DFT results

At the PBEsol level, PtTbC2 (space group Amm2) shows an a-axis length of 3.593 Å, a b-axis length of 4.692 Å, a lattice parameter c of 6.431 Å, a density of 11.58 g/cc, an avg. NN distance r_NN of 1.883 Å and a shortest C nearest-neighbour distance of 1.373 Å.
According to OFR2, MnFe11Ir4 (space group Pm-3m) (+1.6% biaxial strain in the (001) plane) has a density of states N(E) averaged over approximately E_F ± 0.4 eV of 0.816 states/eV per atom, a spin polarization P close to the Fermi level of 12.64 %, a largest local spin magnetic moment μ_spin of 2.963 μB, an E_strained − E_unstrained of 5.437 meV per atom and a mean in-plane stress (negative in compression) of 4.581 GPa.
At the r2SCAN level, Fe3MnGe4 (space group R3) shows a density of states N(E) averaged over approximately E_F ± 0.2 eV of 0.648 states/eV per atom, a spin polarization P close to the Fermi level of -41.18 % and a largest local spin magnetic moment μ_spin of 2.686 μB.
At the rVV10 level, C11H7AuIN (space group P-1) (at p = 8 GPa) shows a lowest zone-center optical phonon frequency (negative if imaginary) of 28.17 cm⁻¹.
According to r2SCAN-L, Ti5Ir4Al (space group P4/mmm) has a formation energy per atom of -0.7 eV/atom.
At the r2SCAN level, Ag2S3 (space group Immm) shows a density of 5.349 g/cc, an avg. NN distance r_NN of 2.497 Å, an a-axis length of 2.803 Å, a b-axis length of 8.216 Å, a lattice parameter c of 8.411 Å and a mean first-shell distance at the S site of 2.598 Å.
According to HSE06, VAg3S3Te (space group R3m) has a theoretical lowest direct band-gap energy E_dir of 1.888 eV.
According to HSE06, zinc-blende InP (space group F-43m) (+2.25% shear strain between [001] and [110]) has an avg. NN distance r_NN of 2.546 Å, a shortest P nearest-neighbour distance of 2.546 Å and a longest P bond length in the first coordination shell of 2.564 Å.
According to PBEsol, Al4RhRu2 (space group R-3m) has a density of states N(E) averaged over approximately E_F ± 0.2 eV of 0.412 states/eV per atom, a G_H of 67.05 GPa, a Hill-averaged Young's modulus of 178.0 GPa, a C11 of 288.7 GPa, a C12 of 124.5 GPa and a C13 of 108.4 GPa.
According to HSE06, Ni2Pt2GeSi (space group P4mm) has a density of states N(E) averaged over approximately E_F ± 0.2 eV of 0.096 states/eV per atom, a G_H of 72.02 GPa, a Hill-averaged Young's modulus of 194.7 GPa, a C11 of 276.4 GPa, a C12 of 196.2 GPa and a C13 of 165.3 GPa.
According to optPBE-vdW, PdSe2 (space group P2_1/c) (ε_biax = -3% in the (010) plane) has an E_strained − E_unstrained of 13.30 meV per atom and a mean in-plane stress (negative in compression) of -3.126 GPa.
According to GW (G₀W₀@PBE), IrCoRuNb (space group F-43m) has a density of states N(E) averaged over approximately E_F ± 0.2 eV of 1.577 states/eV per atom and a spin polarization P close to the Fermi level of -42.82 %.
At the MACE-MPA-0 (machine-learned potential) level, CoRu3MoTi3 (space group P4mm) shows a bulk modulus B_0 of 231 GPa.
At the HSE06 level, SbPbF7 (space group P-1) shows an electron band mass of 1.01 m0.
At the MACE-MPA-0 (machine-learned potential) level, FeZn7 (space group Fm-3m) shows a bulk modulus B_0 of 89 GPa.
At the LDA level, L12 Pd3Fe (space group Pm-3m) (under uniaxial strain of -2.4% in the [110] direction) shows an average volume per atom of 13 Å³/atom.